DFT results

When SnHgSe (space group Cmme) is calculated with DFT-r2SCAN, the maximum distance from Hg to its first-shell neighbors is 3.629 angstrom.
When InAlGa₄Ni₆ (space group I4/mmm) is calculated with BLYP, the DOS within ~0.4 eV of E_F is 0.420 states/eV per atom.
We ran DFT-HSE06 on AlGa₂BAs₄ (space group P4̄2m) and found that its heat of formation is -0.3 eV atom⁻¹.
When CsBiTe2 (space group R3m) is calculated with DFT-PBEsol (remark: doubtful), the ε_∞ (isotropic average) is 11.42, the lattice thermal conductivity at 300 K, averaged over x, y and z is 1.235 W m-1 K-1, the lattice contribution to the thermal conductivity normal to the c axis at 300 K is 1.345 W m-1 K-1, the lattice contribution to the c-axis thermal conductivity at 300 K is 1.015 W m-1 K-1, the orientation-averaged phonon thermal conductivity at 300 K for isotopically pure material is 1.239 W m-1 K-1 and the static refractive index n(0) averaged over directions is 3.379.
We ran DFT-PBEsol on Ti3Zr3Au2 (space group R32) and found that its intrinsic resistivity at 300 K is 42 μΩ-cm.
We ran DFT-HSE06 on Mo₅Nb₃ (space group Amm2) and found that its DOS within ~0.2 eV of E_F is 0.481 states/eV per atom.
We ran DFT-HSE06 on Mg2HgGe (space group Fm-3m) and found that its calculated E_gap is 0.0 eV.
We ran DFT-r2SCAN on NbLaSi₃ (space group P6₃/mmc) and found that its density is 5.367 g/cm^3, its mean nearest-neighbor separation is 2.601 angstrom, its cell parameter a is 6.222 angstrom, its unit-cell parameter c is 5.833 angstrom and its mean Nb-site bond distance (CN = 8) is 2.710 angstrom.
When SnPb₂CaTe₄ (space group P4/mmm) (-1.2% biaxial strain in the (001) plane) is calculated with DFT-r2SCAN, the cell volume per atom is 33 Å³/atom.
When Ni₃Mo (space group P6₃/mmc) is calculated with DFT-r2SCAN, the DOS within ~0.2 eV of E_F is 0.970 states/eV per atom.
We ran rVV10 on ReSnS₄ (space group Cm) (remark: without LO-TO splitting) and found that its ω_max(Γ) is 377 cm-1.
We ran DFT-PBEsol on BiNa₂KBr₆ (space group R3) (+1.6% biaxial strain in the (0001) plane) and found that its cell volume per atom is 34 Å³/atom.
When half-Heusler RuVSb is calculated with PET-OMat-S (machine-learned potential), the lattice thermal conductivity at 300 K, averaged over x, y and z is 12.77 W m-1 K-1 and the orientation-averaged phonon thermal conductivity at 300 K for isotopically pure material is 13.05 W m-1 K-1.
We ran DFT-HSE06 on Nb₂Ta₂Hf (space group C2/m) and found that its calculated E_gap is 0.0 eV.
When Ga₃InAs₂P₂ (space group Amm2) is calculated with DFT-HSE06, the calculated E_gap is 1.3 eV.
When TlZnSr₄ (space group P4/mmm) is calculated with HSE12s, the DOS within ~0.2 eV of E_F is 0.738 states/eV per atom, the VRH shear modulus G is 14.51 GPa, the Hill-averaged Young's modulus is 34.24 GPa, the second-order elastic constant C11 is 43.08 GPa, the second-order elastic constant C12 is 3.26 GPa and the second-order elastic constant C13 is 9.80 GPa.
When TeS (space group P1) (-1% biaxial strain in the (001) plane) is calculated with optPBE-vdW, the cell volume per atom is 30 Å³/atom.
We ran optB88-vdW on NaPtPS4 (space group I4/mcm) and found that its cell volume per atom is 24 Å³/atom.
We ran PBEsol+DMFT on MnAg2AuS4 (space group I-42m) (+0.5% biaxial strain in the (001) plane) and found that its maximum long-time d-shell magnetic moment in the paramagnetic phase is 2.820 μB and its largest instantaneous d-electron local moment is 3.224 μB.
We ran DFT-r2SCAN on Ga₃Ag (space group P4/mmm) and found that its DOS within ~0.2 eV of E_F is 0.362 states/eV per atom and its average v_F is 13.35 10⁵ m/s.
When Al₅NAs₄ (space group Imm2) is calculated with PET-OMat-S (machine-learned potential), the VRH shear modulus G is 42.18 GPa, the Hill-averaged Young's modulus is 106.8 GPa, the polycrystalline Poisson's ratio ν (Hill average) is 0.266, the isotropic aggregate V_P is 5.992 km s⁻¹, the S-wave velocity of the polycrystalline material is 3.386 km s⁻¹ and the Debye characteristic temperature from elastic data is 411.4 K.
When L12 GaFe₃ (space group Pm3̄m) (-1% biaxial strain in the (001) plane) is calculated with HSE03, the net spin moment is 2.1 μ_B/atom.
When NbAsS (space group Immm) is calculated with DFT-PBEsol, the DOS within ~0.2 eV of E_F is 0.738 states/eV per atom.
We ran DFT (LDA) on AuC₂N₃ (space group Cmcm) (remark: doubtful: it includes the strain energy of another functional's geometry) and found that its heat of formation is 0.3 eV atom⁻¹.
We ran HISS on Zn3Al (space group C2/m) (-2% biaxial strain in the (010) plane) and found that its lowest zone-centre optic mode frequency (negative when imaginary) is 82.70 cm-1.
We ran DFT-PBEsol on Cu₂BaP₄ (space group I4/mmm) and found that its second-order elastic constant C33 is 119.8 GPa, its second-order elastic constant C44 is 30.92 GPa, its polycrystalline Poisson's ratio ν (Hill average) is 0.354, its isotropic aggregate V_P is 5.049 km s⁻¹, its S-wave velocity of the polycrystalline material is 2.401 km s⁻¹ and its Debye characteristic temperature from elastic data is 304.2 K.
We ran DFT-HSE06 on TiRb₂Cl₂I₄ (space group C2/m) and found that its cell volume per atom is 39 Å³/atom.
When ZrLi₂Na₂O₄ (space group C2/m) is calculated with MACE-MPA-0 (machine-learned potential), the cell volume per atom is 13 Å³/atom.
We ran DFT-HSE06 on Al₂Mo₃Nb₃ (space group Pmm2) (remark: doubtful: it includes the strain energy of another functional's geometry) and found that its heat of formation is -0.2 eV atom⁻¹.
We ran DFT-HSE06 on LaRu2Ga2C (space group P4/mmm) and found that its cell volume per atom is 16 Å³/atom.
We ran rVV10 on AlAuSSe (space group Pm) (remark: doubtful: the gap is so narrow that the bands may be crossed or inverted) and found that its calculated direct band gap is 0.696 eV.
We ran DFT-r2SCAN on Mo₃NbTa₂ (space group P4/mmm) and found that its cell parameter a is 3.218 angstrom, its unit-cell parameter c is 9.637 angstrom, its density is 12.35 g/cm^3, its mean nearest-neighbor separation is 2.784 angstrom and its average distance from Mo to its 8 nearest neighbors is 2.786 angstrom.